According to r2SCAN, Ga2 Ge1 O6 Zn1 [#123] has a density of states within about 0.2 eV of the Fermi level of 0.264 states/eV per atom.

According to MACE-MPA-0 (machine-learned potential), NaCl-type gallium(II) telluride has a longitudinal speed of sound in a polycrystal of 3.556 km/s, a transverse speed of sound in a polycrystal of 1.908 km/s and an elastic Debye temperature of 214.2 K. Experimentally, GaTe (monoclinic, C2/m) has a Debye temperature of 158 K.